[hybrid DFT (HSE06)] zinc-blende SiGe (space group F-43m, #216), V_Ge-V_Si pair, an ordered alloy, charge -3, spin 1/2, about C1 symmetry, nucleus: Si with 3 Ge at 2.48 to 2.60 Å and 1 Si at 2.80 Å, 4.29 Å from the atom with the most spin (remark: sensitive to the k-mesh; rough, as it's sensitive to the k-mesh; the isotropic part lacks core polarization): ²⁹Si principal hyperfine coupling constant (smallest in magnitude) = 54.7 MHz, intermediate-magnitude principal value of the ²⁹Si hyperfine tensor = 59.6 MHz, ²⁹Si principal hyperfine coupling constant of largest magnitude = 62.3 MHz
[hybrid DFT (HSE06)] 4H-SiC (space group P63mc), vacancy of C, 4H polytype, charge -1, spin 1/2, on the quasi-cubic site of C, about Cs symmetry, nucleus: Si with 3 C at 1.95 to 2.07 Å and 1 Si at 2.55 Å, 2.77 Å from the atom with the most spin (remark: rough, as it's sensitive to the k-mesh; the isotropic part lacks core polarization): ²⁹Si principal hyperfine coupling constant (smallest in magnitude) = 9.82 MHz, intermediate-magnitude principal value of the ²⁹Si hyperfine tensor = 19.3 MHz, ²⁹Si principal hyperfine coupling constant of largest magnitude = 21.2 MHz
[hybrid DFT (HSE06)] beta-Si3N4, point defect V_Si, charge -1, spin 1/2, about C1 symmetry, nucleus: Si with 4 N at 1.73 to 1.74 Å, 3.92 Å from the atom with the most spin (remark: the isotropic part lacks core polarization): ²⁹Si principal hyperfine coupling constant (smallest in magnitude) = 1.64 MHz, intermediate-magnitude principal value of the ²⁹Si hyperfine tensor = 3.00 MHz, ²⁹Si principal hyperfine coupling constant of largest magnitude = 3.30 MHz
[hybrid DFT (HSE06)] Si, C_i-O_i pair, charge +1, spin 1/2, about Cs symmetry, nucleus: Si with 1 O at 1.77 Å, 1 C at 1.82 Å and 3 Si at 2.32 to 2.59 Å, 1.82 Å from the atom with the most spin, mean of 2 alike (remark: sensitive to the k-mesh; rough, as it's sensitive to the k-mesh; the isotropic part lacks core polarization): ²⁹Si principal hyperfine coupling constant (smallest in magnitude) = 38.2 MHz, intermediate-magnitude principal value of the ²⁹Si hyperfine tensor = 39.9 MHz, ²⁹Si principal hyperfine coupling constant of largest magnitude = 41.8 MHz
[hybrid DFT (HSE06)] α-quartz SiO2 (space group P3221), Ge on Si's site next to a vacancy of O, charge -1, spin 1/2, about C1 symmetry, nucleus: Si with 4 O at 1.57 to 1.63 Å, 3.27 Å from the atom with the most spin (remark: a lower, rearranged state exists; the isotropic part lacks core polarization): ²⁹Si principal hyperfine coupling constant (smallest in magnitude) = -30.2 MHz, intermediate-magnitude principal value of the ²⁹Si hyperfine tensor = -30.4 MHz, ²⁹Si principal hyperfine coupling constant of largest magnitude = -37.8 MHz
[hybrid DFT (HSE06)] hafnon (HfSiO4), point defect V_Si, charge 0, spin 1, about C1 symmetry, nucleus: Si with 4 O at 1.62 to 1.64 Å, 3.08 Å from the atom with the most spin (remark: a lower, rearranged state exists; the state is in doubt; the isotropic part lacks core polarization): ²⁹Si principal hyperfine coupling constant (smallest in magnitude) = -0.41 MHz, intermediate-magnitude principal value of the ²⁹Si hyperfine tensor = 0.79 MHz, ²⁹Si principal hyperfine coupling constant of largest magnitude = 0.84 MHz
[hybrid DFT (HSE06)] sinoite (Si2N2O), point defect Cu_Si, charge -1, spin 1, about C1 symmetry, nucleus: Si with 1 O at 1.63 Å and 3 N at 1.69 to 1.74 Å, 3.14 Å from the atom with the most spin (remark: the isotropic part lacks core polarization): ²⁹Si principal hyperfine coupling constant (smallest in magnitude) = 5.14 MHz, intermediate-magnitude principal value of the ²⁹Si hyperfine tensor = 6.90 MHz, ²⁹Si principal hyperfine coupling constant of largest magnitude = 7.38 MHz